Crystal	Case	Functional	Remark	Result
polar orthorhombic HfO2 (space group Pca2_1) with 12.5% of the cations replaced by Sc and 12.5% by Nb	stress-free, one Hf24Sc4Nb4O64 SQS, most favourable unconstrained ferroelectric reversal path identified in a cell of 32 f.u.	HSE06 on r2SCAN+rVV10 geometries	-	calculated band gap (at the transition state) 4.54 eV
polar orthorhombic (Pca21) Hf0.5Zr0.5O2 with Ga on 6.25% of the cation sites and compensating vacancies on 1.56% of the O sites	(001) film at -3% biaxial strain, one quasi-random Hf15Zr15Ga2O63 cell, uniform polarization reversal through the tetragonal structure	HSE06 on r2SCAN+rVV10 geometries	-	calculated band gap (at the transition state) 5.30 eV
zinc blende Al0.75Sc0.25N doped with 16.7% Gd on the cation sites	zero external stress, random alloy modelled by one Al28Sc12Gd8N48 SQS	HSE06 on r2SCAN+rVV10 geometries	this method missed its lab check; 4f levels left out	calculated band gap (counting any defect levels) 3.63 eV
tetragonal (P42/nmc) ZrO2 with Y on 12.5% of the cation sites and compensating vacancies on 3.12% of the O sites	clamped to the polar phase's (001) plane at +2% biaxial strain, in its own lowest orientation, one quasi-random Zr28Y4O62 cell	DFT-PBEsol	not checked against measurements; the tetragonal cell is distorted, and is tetragonal only on average	calculated band gap (counting any defect levels) 3.74 eV
bilayer of WSSe (Se-W-S from the bottom) on WSSe (S-W-Se from the bottom) in AbA BaB stacking	stacking notation starts at the bottom, capitals mark anions	rev-vdW-DF2 with spin-orbit coupling	not checked against measurements	calculated band gap 1.27 eV
zinc blende AlN doped with 20.8% Sc on the cation sites	zero external stress, random alloy modelled by one Al38Sc10N48 SQS	DFT-r2SCAN	the same calculation in HSE06 missed its lab check	calculated band gap (counting any defect levels) 3.49 eV
monoclinic (P21/c) ZrO2 with uncompensated vacancies on 1.56% of the O sites	clamped to the polar phase's (001) plane at 0% biaxial strain, in its own lowest orientation, Zr32O63 cell	HSE06 on r2SCAN+rVV10 geometries	not checked against measurements	calculated band gap (counting any defect levels) 2.19 eV
silicon-doped wurtzite GaN (12.5% of the cation sites) with 4.17% compensating cation vacancies	zero external stress, random alloy modelled by one Ga40Si6N48 SQS	DFT-HSE06	this method missed its lab check	calculated band gap (counting any defect levels) 2.53 eV
HfO2, polar orthorhombic phase (Pca21)	(111) film under 0% biaxial strain, lowest of the unconstrained polarization-reversal paths found, 32 f.u. reversed	HSE06 on r2SCAN+rVV10 geometries	-	calculated band gap (at the transition state) 6.16 eV
wurtzite-type GaN with magnesium substituted on 12.5% and zirconium on 12.5% of the cation sites	cell relaxed to zero stress, single Ga36Mg6Zr6N48 SQS, all units switched together via the layered hexagonal phase	HSE06 on r2SCAN+rVV10 geometries	-	calculated band gap (at the transition state) 2.51 eV
polar orthorhombic (Pca21) HfO2 with Ce on 12.5% of the cation sites, with the dopants filling adjacent cation planes in turn, normal to the polar phase's a axis	stress-free, Hf28Ce4O64 cell, lowest unconstrained path found for polarization reversal in 32 formula units	HSE06 on r2SCAN+rVV10 geometries	-	calculated band gap (at the transition state) 3.69 eV
wurtzite-type GaN with calcium substituted on 4.17% and titanium on 4.17% of the cation sites	zero external stress, random alloy modelled by one Ga44Ca2Ti2N48 SQS	r2SCAN+rVV10	the same calculation in HSE06 missed its lab check	calculated band gap (counting any defect levels) 2.34 eV
perovskite SrTiO3:Ca (4 Ca_Sr per 8 f.u.)	one quasi-random cell, (001) film at -3% biaxial strain, space group P42mc	DD-PBE0 on r2SCAN+rVV10 geometries	not checked against measurements; for one orientation of the dopants	calculated band gap 3.91 eV
(Zn, Ta) co-doped layered hexagonal GaN with 4.17% Zn and 2.08% Ta on the cation sites, layers held flat	zero external stress, random alloy modelled by one Ga45Zn2TaN48 SQS	HSE06 on r2SCAN+rVV10 geometries	this method missed its lab check	calculated band gap (counting any defect levels) 2.66 eV
polar Pca2₁ ZrO2 containing Er on 6.25% of cation sites together with compensating O-site vacancies on 1.56% of O sites	stress-free, one Zr30Er2O63 SQS, homogeneous ferroelectric reversal along the tetragonal-mediated path	HSE06 on r2SCAN+rVV10 geometries	4f levels left out	calculated band gap (at the transition state) 5.18 eV
a 4-layer stack of WSi2N4 in AbBcBbA BcCaCcB CaAbAaC AbBcBbA stacking	sites lettered from the bottom, anions in capitals	r2SCAN+rVV10	not checked against measurements	calculated band gap 1.85 eV
polar Pca2₁ Hf0.5Zr0.5O2 containing Al on 6.25% of cation sites together with compensating O-site vacancies on 1.56% of O sites	(001) film, biaxial strain ε = -3%, one quasi-random cation arrangement in a Hf15Zr15Al2O63 cell	DFT-PBEsol	not checked against measurements	calculated band gap (counting any defect levels) 3.68 eV
perovskite-phase SrTiO3 with Sr and O vacancies (1 and 1, respectively, per 8 formula units)	lowest-energy arrangement identified, zero stress, space group Cm (No. 8)	HSE06 on r2SCAN+rVV10 geometries	not checked against measurements	calculated band gap 3.52 eV
anatase cell of 8 TiO2 units with 2 of its O sites occupied by N and 1 left vacant	lowest-energy config. found, stress = 0, SG C2/m	DD-PBE0 on r2SCAN+rVV10 geometries	not checked against measurements	calculated band gap 2.91 eV
monoclinic ZrO2, space group P21/c, doped with cadmium (9.38% of cation sites) and containing 4.69% compensating oxygen vacancies	zero external stress, random alloy modelled by one Zr29Cd3O61 SQS	HSE06 on r2SCAN+rVV10 geometries	not checked against measurements	calculated band gap (counting any defect levels) 4.64 eV
La-V co-doped m-ZrO2 (P21/c), 6.25 cat% La and 6.25 cat% V	zero external stress, random alloy modelled by one Zr28La2V2O64 SQS	DFT-HSE06	not checked against measurements	calculated band gap (counting any defect levels) 3.73 eV
TiO2 in the rutile structure with Zr occupying 6 of the Ti sites in 8 formula units	one SQS supercell relaxed to zero stress, Cm symmetry	DD-PBE0 on r2SCAN+rVV10 geometries	not checked against measurements	calculated band gap 4.41 eV
12.5 cat.% La-doped monoclinic (P21/c) ZrO2 with charge-compensating vacancies on 3.12% of the oxygen sites and the dopants filling consecutive cation planes perpendicular to the c axis of the polar phase	variable-cell relaxation to zero stress, Zr28La4O62 supercell	HSE06 on r2SCAN+rVV10 geometries	not checked against measurements	calculated band gap (counting any defect levels) 5.29 eV
m-phase Hf0.5Zr0.5O2 (P21/c) with a germanium content of 6.25% of all cations	epitaxially strained to the (001) plane of the polar phase at -1% biaxial strain, in its own lowest-energy orientation, single Hf15Zr15Ge2O64 SQS	DFT (LDA)	not checked against measurements	calculated band gap (counting any defect levels) 3.42 eV
anatase TiO2 with 2 Sc for Ti and 2 Sb for Ti in 8 formula units	lowest arrangement found, stress-free, space group P2221	HSE06 on r2SCAN+rVV10 geometries	not checked against measurements	calculated band gap 4.87 eV
R-type MoS2 homobilayer with AbA BcB stacking	stacking notation starts at the bottom, capitals mark anions	HSE06 on r2SCAN+rVV10 geometries	not checked against measurements	calculated band gap 1.72 eV
rock salt GaN with Sc on 20.8% of the cation sites	stress-free, one quasi-random Ga38Sc10N48 cell	HSE06 on r2SCAN+rVV10 geometries	this method missed its lab check	calculated band gap (counting any defect levels) 2.71 eV
the 180° domain wall on (110) in tetragonal PbTiO3	at +1% biaxial strain across the polar axis	HSE06 on r2SCAN+rVV10 geometries	not checked against measurements	calculated band gap (of a single domain, on the supercell's k-mesh) 2.90 eV; calculated band gap (with the walls, on the supercell's k-mesh) 2.94 eV; valence band edge relative to a single domain's -0.04 eV; conduction band edge relative to a single domain's 0.00 eV
SrTiO3 in its perovskite form	(110) film clamped to the lattice of LaNiO3, space group Imm2	DFT-PBEsol	not checked against measurements	calculated band gap 2.06 eV
ZrO2 in the tetragonal P42/nmc phase with 6.25% titanium substitution on the cation sublattice	epitaxially strained to the (111) plane of the polar phase at 0% biaxial strain, in its own lowest-energy orientation, single Zr30Ti2O64 SQS	DFT-PBEsol	not checked against measurements	calculated band gap (counting any defect levels) 3.45 eV
Be-doped wurtzite Al0.67Sc0.33N with 18.8% cation substitution and compensating N vacancies on 6.25% of N sites	zero external stress, random alloy modelled by one Al23Sc16Be9N45 SQS	DFT-HSE06	this method missed its lab check	calculated band gap (counting any defect levels) 3.11 eV
tetragonal (P42/nmc) HfO2:Sr with Sr at a cation-site fraction of 6.25% and compensating V_O at an O-site fraction of 3.12%	epitaxially strained to the (111) plane of the polar phase at 0% biaxial strain, in its own lowest-energy orientation, single Hf30Sr2O62 SQS	HSE06 on r2SCAN+rVV10 geometries	not checked against measurements; the tetragonal cell is distorted, and is tetragonal only on average	calculated band gap (counting any defect levels) 5.89 eV